Formula  Space group  Theory  m<sub>h</sub>* (harmonic average over directions) [m_e]
B<sub>3</sub>Al<sub>2</sub>P<sub>3</sub>As<sub>2</sub>  Imm2  r2SCAN  0.275